| Formula | Symmetry | Case | Method | Electron band mass [m0] |
|---|---|---|---|---|
| cubic sodium wolframate | Fd-3m | +1.6% biaxial strain in the (001) plane | PBE | 0.56 |
| tetragonal Pb2HfTiO6 | I4mm | +2% biaxial strain in the (100) plane | r2SCAN | 0.61 |